DFT results

At the r²SCAN on HSE06 geometries level, a complex of vanadium at the silicon position and a carbon monovacancy in 4H-silicon carbide in P6<sub>3</sub>mc (4H, charge state 0, spin 1/2, hh configuration on C and Si sites, near-Cs symmetry) shows a total spin population on the C atoms of -0.04 electrons, a total spin population on the Si atoms of -0.07 electrons and a total spin population on the V atoms of 1.11 electrons.